Calculated properties

| Crystal | System | Method | Remark | d(Mo–C) of the reacting pair at the TS [angstrom] | d(Mo–Ti) of the reacting pair at the TS [angstrom] | d(C–Ti) of the reacting pair at the TS [angstrom] |
|---|---|---|---|---|---|---|
| TiN (100), bare | reaction Mo(CO)6 → Mo(CO)5* + CO* at a full inhibitor layer of trichloro(propyl)silane (bound by Si(nPr)Cl3 → SiC3H7Cl2* + Cl*; 1.7 per nm²), less one molecule per cell,, A = 1.78 nm² per cell | r2SCAN+rVV10 | its electronic state is in doubt | 2.71 | 3.68 | 2.49 |